Calculated properties

[r²SCAN+rVV10] Zr3Se2 in I4/mmm: λ at the reflectance dip = 450 nm, reflectance R(λ_dip) = 33 %
[r²SCAN+rVV10] monoclinic VKS₃ in P2₁/m: λ at the reflectance dip = 400 nm, reflectance R(λ_dip) = 21 %
[r2SCAN] trigonal Zn₂Ti₈C₃N₃ in P3̄m1: λ at the reflectance dip = 510 nm, reflectance R(λ_dip) = 45 %
[r2SCAN] tetragonal V₂BaAs₂ in I4/mmm: λ at the reflectance dip = 610 nm, reflectance R(λ_dip) = 28 %